{"compound": "O2(ads) → 2 O(ads) on Ru(0001) with 5.9 preadsorbed Cl atoms per nm²", "system": "1.02 nm² surface supercell", "method": "harmonic transition-state theory on RPBE//rev-vdW-DF2", "remark": "any barrier to entering the layer is left out", "log10 of the reactive sticking coefficient at 300 °C, neglecting site blocking by the layer": 0.0}